Calculated properties

Formula	System	Theory	Remark	Result
the reaction AlCl3F* → AlCl3* + F* on Al-terminated γ-TiAl(110)	-	RPBE//rev-vdW-DF2	this method puts whole depositions too far uphill	energy change of the surface reaction, each species adsorbed on its own -0.02 eV
amorphous Ga2O3	O atom (bonded to 3 Ga; to 4 Ga without the defect; 3.40 Å from the defect) at interstitial H (charge -1; as a hydroxyl; nearest metals Ga at 2.4 Å, Ga at 2.4 Å, Ga at 2.8 Å, Ga at 3.0 Å and Ga at 3.3 Å)	r²SCAN	not checked against measurements; a learned potential made the glass; metals trap two of the electrons, and in HSE06 such forms are almost never as stable as charge +1; includes a lasting rearrangement of the glass; without the cell's charged background, about 0.2 eV higher per unit of positive charge; with the core hole its sign may differ	initial-state O 1s core-level binding energy shift relative to the O average in the defect-free film 0.39 eV; initial-state O 1s core-level binding energy shift relative to the same atom in the defect-free structure -0.28 eV
SiCl4 on Si0.5Ge0.5(100) where every dimer has OH on its Si atom and H on its Ge atom, these alternating sides along the row	coverage 0.82 per nm², intact	HSE06-D3//r²SCAN+rVV10	not checked against measurements; one random arrangement of the alloy	adsorption energy E_ads (negative = exothermic) -0.46 eV
layered hexagonal (held flat) GaN with Sc on 33.3% of the cation sites	clamped to the wurtzite phase's (0001) plane at 0% biaxial strain, one quasi-random Ga32Sc16N48 cell	HSE06 on r²SCAN+rVV10 geometries	not checked against measurements	energy above the wurtzite film 329.2 meV per formula unit
In-Ga-Zn oxide (amorphous, 1:3:2 metal atomic ratio)	Zn atom (bonded to 4 O; 3.42 Å from the defect) at interstitial H (charge -1; as H on metal; nearest metals Zn at 1.8 Å, In at 1.9 Å, Ga at 2.7 Å, In at 3.2 Å and Ga at 3.2 Å)	r²SCAN	such values missed their lab check; a learned potential made the glass; usually not the lowest form at this charge	⁶⁷Zn quadrupolar coupling constant C_Q -22.8 MHz; electric-field-gradient (EFG) asymmetry η 0.21
monoclinic P21/c ZrO2 with 18.8% cation-site Lu doping and 4.69% of O sites vacant for charge compensation	stress-free, one quasi-random Zr26Lu6O61 cell	r²SCAN+rVV10	the monoclinic phase is strongly distorted	effective coordination number around Lu 6.3; mean bond length at Lu sites 2.221 Å; effective coordination number around Zr 6.4; mean bond length at Zr sites 2.133 Å; effective coordination number around O 3.4; mean bond length at O sites 2.149 Å
gas-phase dissociative electron attachment e⁻ + Ge(OH)(dmamp) → Ge(dmamp)⁻ (rearranged) + OH	dmamp: 1-dimethylamino-2-methyl-2-propoxo	B2GP-PLYP-D3(BJ)//ωB97X-D3(BJ)	not checked against measurements	thermodynamic threshold (T = 0 K) 4.39 eV
amorphous In-Ga-Zn oxide (In:Ga:Zn = 3:1:1)	Zn atom (bonded to 4 O; 2.35 Å from the defect) at interstitial H (charge -1; as a hydroxyl; nearest metals Zn at 2.3 Å, Zn at 2.5 Å, In at 2.5 Å, In at 2.8 Å and Ga at 3.0 Å)	HSE06 on r²SCAN geometries	such values missed their lab check; a learned potential made the glass; metals trap two of the electrons, and in HSE06 such forms are almost never as stable as charge +1; includes a lasting rearrangement of the glass	⁶⁷Zn quadrupolar coupling constant C_Q 34.1 MHz